DFT results

Calculations on WPdSi (space group Pnma, #62) with DFT (PBE) yield a cell volume per atom of 15 Å^3/atom.
With DFT (LDA), we obtain for Pt3Fe5 (space group P4mm, #99) (12 GPa) a density of states N(E) averaged over approximately E_F ± 0.2 eV of 1.204 states/eV per atom, a spin polarization near the Fermi level of -4.89 % and a largest atomic spin magnetic moment of 2.628 μB.
Calculations on La2CuMn3Ge4 (space group P-4m2) with DFT (PBE) yield a largest atomic spin magnetic moment of 3.210 μB.
Calculations on Li12Sc4SO11 (space group Amm2) with PET-OMat-S (machine-learned potential) (remark: without LO-TO splitting) yield a highest Γ-point phonon frequency of 671 cm-1.